1. reaction Sc(Me-amd)* → Sc(CH3NC(CH3)NCH2)* + H* on Sc/Si-terminated ScSi(010) (axes c < a < b), Me-amd: N,N'-dimethylacetamidinate: harmonic transition-state theory on optB88-vdW//rev-vdW-DF2 (remark: the same calculation in rev-vdW-DF2 missed its lab check on barriers; the barrier may be too low, as DFT didn't follow the whole path) log10 of the backward rate constant in s⁻¹ (300 °C, per site at unit coverages) 4.6
2. SiCl2I2(ads) → SiCl2I(ads) + I(ads) on Si-terminated tetragonal WSi2(112): harmonic transition-state theory on r²SCAN+rVV10//rev-vdW-DF2 (remark: the same calculation in rev-vdW-DF2 missed its lab check on barriers) log10 of the backward rate constant in s⁻¹ (300 °C, per site at unit coverages) 5.0, log10 of the reaction probability per collision from the gas (300 °C) 0.0
3. decomposition AlH(CH3)2Br* → Al(CH3)2Br* + H* over Al-terminated γ-TiAl(110): harmonic transition-state theory on r²SCAN+rVV10//rev-vdW-DF2 (remark: the same calculation in rev-vdW-DF2 missed its lab check on barriers; the saddle has no imaginary mode on a rigid slab; the slab's lower magnetic state isn't used) log10 of the backward rate constant in s⁻¹ (300 °C, per site at unit coverages) 7.7
4. the reaction MoOCl4* + SiCl3* → MoOCl3* + SiCl4* on Si-terminated tetragonal MoSi2(112): harmonic transition-state theory on optB88-vdW//rev-vdW-DF2 (remark: the same calculation in rev-vdW-DF2 missed its lab check on barriers; a lower path, on which other bonds change too, may exist; a much lower path may exist; further bonds break past the saddle) log10 of the backward rate constant in s⁻¹ (300 °C, per site at unit coverages) -1.2
5. Mo(NH)(CO)* dissociation to Mo(NH)* + CO* on β-Mo2N(001) (Mo/N termination): harmonic transition-state theory on r²SCAN+rVV10//rev-vdW-DF2 (remark: the same calculation in rev-vdW-DF2 missed its lab check on barriers; the program warned about an electronic state; an earlier saddle may be higher) log10 of the backward rate constant in s⁻¹ (300 °C, per site at unit coverages) 11.2
6. adsorbed TaCl5 + adsorbed Al → adsorbed TaCl4 + adsorbed AlCl on Al-terminated Al3Ta(110): harmonic transition-state theory on rev-vdW-DF2 (remark: this method missed its lab check on barriers; the program warned about an electronic state; a lower path, on which other bonds change too, may exist) log10 of the backward rate constant in s⁻¹ (300 °C, per site at unit coverages) -0.4
7. the reaction Cu(CH3C(O)CHC(CH2)O)(acac)* → Cu(acac)* + CH3C(O)CHC(CH2)O* on Al-terminated θ-CuAl2(001), acac: acetylacetonate: harmonic transition-state theory on rev-vdW-DF2 (remark: this method missed its lab check on barriers; the surface itself rearranges) log10 of the backward rate constant in s⁻¹ (300 °C, per site at unit coverages) 1.1
8. elementary step Co(PF3)3* → Co(PF3)2* + PF3* on CoSi(100) with mixed Co/Si termination: harmonic transition-state theory on r²SCAN+rVV10//rev-vdW-DF2 (remark: the same calculation in rev-vdW-DF2 missed its lab check on barriers; a bond is so stretched that an adsorbate may be little more than its pieces; the energy of spin polarization is rev-vdW-DF2's; no saddle, as the path falls straight to the products; the slab's lower magnetic state isn't used) log10 of the backward rate constant in s⁻¹ (300 °C, per site at unit coverages) -1.2
9. the reaction SiO* → O* + Si* on Ni-terminated δ-Ni2Si(100) (axes b < a < c): harmonic transition-state theory on RPBE//rev-vdW-DF2 (remark: the surface itself rearranges) log10 of the backward rate constant in s⁻¹ (300 °C, per site at unit coverages) 7.2
10. surface reaction NH2(ads) + O(ads) → NH(ads) + OH(ads) on Al/Co-terminated CoAl(110): harmonic transition-state theory on r²SCAN+rVV10//rev-vdW-DF2 (remark: the same calculation in rev-vdW-DF2 missed its lab check on barriers; the slab's lower magnetic state isn't used) log10 of the backward rate constant in s⁻¹ (300 °C, per site at unit coverages) 6.0
11. loss of a C atom from CNH2* to the Mo(111) surface, leaving NH2* + C*: harmonic transition-state theory on RPBE//rev-vdW-DF2 (remark: a lower minimum than the products' lies just after the saddle) log10 of the backward rate constant in s⁻¹ (300 °C, per site at unit coverages) 0.4
12. P2(a) → 2 P(a) step on a Mo3Si(110) slab with Si termination: harmonic transition-state theory on rev-vdW-DF2 (remark: this method missed its lab check on barriers) log10 of the backward rate constant in s⁻¹ (300 °C, per site at unit coverages) 7.9
13. reaction Ni(CH2CHCH2)(Cp)* + O* → Ni(cyclo[CCHCHCHCH])(CH2CHCH2)* + OH* on Ni(111): harmonic transition-state theory on optB88-vdW//rev-vdW-DF2 (remark: the same calculation in rev-vdW-DF2 missed its lab check on barriers) log10 of the backward rate constant in s⁻¹ (300 °C, per site at unit coverages) -8.0
14. the reaction cyclo[CH(SiCl3)CHCHCHCH]* → (Cp)* + SiCl3* on Si-terminated CoSi2(111): harmonic transition-state theory on RPBE//rev-vdW-DF2 log10 of the backward rate constant in s⁻¹ (300 °C, per site at unit coverages) -5.6, log10 of the reaction probability per collision from the gas (300 °C) -25.4
15. CHNH(ads) → HCN(ads) + H(ads) on C54-TiSi2(131) (Si/Ti termination, a < b < c): harmonic transition-state theory on r²SCAN+rVV10//rev-vdW-DF2 (remark: the same calculation in rev-vdW-DF2 missed its lab check on barriers; the surface itself rearranges) log10 of the backward rate constant in s⁻¹ (300 °C, per site at unit coverages) 7.1
16. reaction Al(hfac)(CH3)2* → Al(CH3)2* + hfac* on Rh(111), hfac: hexafluoroacetylacetonate: harmonic transition-state theory on r²SCAN+rVV10//rev-vdW-DF2 (remark: the same calculation in rev-vdW-DF2 missed its lab check on barriers; DFT didn't follow the whole path; the slab's lower magnetic state isn't used) log10 of the backward rate constant in s⁻¹ (300 °C, per site at unit coverages) 10.9, log10 of the reaction probability per collision from the gas (300 °C) 0.0
17. the reaction WOI2* → WI2* + O* on W(110): harmonic transition-state theory on RPBE//rev-vdW-DF2 (remark: a bond is so stretched that an adsorbate may be little more than its pieces; further bonds break past the saddle) log10 of the backward rate constant in s⁻¹ (300 °C, per site at unit coverages) 2.0
18. Pt(CH3)2(CO) dissociation into Pt(CH3)2 and CO on the Si-terminated (011) surface of PtSi (lattice axes b < a < c): harmonic transition-state theory on RPBE//rev-vdW-DF2 (remark: a pose with a barely broken bond is lower) log10 of the backward rate constant in s⁻¹ (300 °C, per site at unit coverages) 8.1
19. the reaction SiH3F* → SiH3* + F* on Ir(111): harmonic transition-state theory on rev-vdW-DF2 (remark: this method missed its lab check on barriers; it probably has a faster way to split; only an estimate, as no saddle converged; a reactant or product has no intact minimum) log10 of the backward rate constant in s⁻¹ (300 °C, per site at unit coverages) 13.1
20. H loss from BHN(C(CH3)(NCH3))(CH3)* to give BN(C(CH3)(NCH3))(CH3)* + H* on the Co(0001) facet: harmonic transition-state theory on rev-vdW-DF2 (remark: this method missed its lab check on barriers) log10 of the backward rate constant in s⁻¹ (300 °C, per site at unit coverages) 8.8
21. SiCl3F* dissociation to SiCl3* + F* on Si-terminated IrSi(011) (cell axes ordered b < a < c): harmonic transition-state theory on RPBE//rev-vdW-DF2 (remark: the path may rise further; only an estimate, as no saddle converged; further bonds break past the saddle) log10 of the backward rate constant in s⁻¹ (300 °C, per site at unit coverages) -6.5, log10 of the reaction probability per collision from the gas (300 °C) -15.7
22. reaction Rh(Me-amd)(CO)2* → Rh(CO)2* + Me-amd* on Si-terminated MnP-type RhSi(011) (axes b < a < c), Me-amd: N,N'-dimethylacetamidinate: harmonic transition-state theory on RPBE//rev-vdW-DF2 (remark: a lower minimum than the products' lies just after the saddle; no saddle, as the path falls straight to the products) log10 of the backward rate constant in s⁻¹ (300 °C, per site at unit coverages) 2.4
23. reaction cyclo[CCHCHCHCH]* → CHCHCHCHC* on Ni/Si-terminated NiSi(010) (axes b < a < c): harmonic transition-state theory on rev-vdW-DF2 (remark: this method missed its lab check on barriers; the surface itself rearranges) log10 of the backward rate constant in s⁻¹ (300 °C) -2.0
24. conversion of surface-bound Al(CH3)3 and RuCl2(CO)3 into surface-bound Al(CH3)3Cl and RuCl(CO)3 on Ru(0001): harmonic transition-state theory on optB88-vdW//rev-vdW-DF2 (remark: the same calculation in rev-vdW-DF2 missed its lab check on barriers; a bond is so stretched that an adsorbate may be little more than its pieces; only an estimate, as no saddle converged; further bonds break past the saddle) log10 of the backward rate constant in s⁻¹ (300 °C, per site at unit coverages) 0.5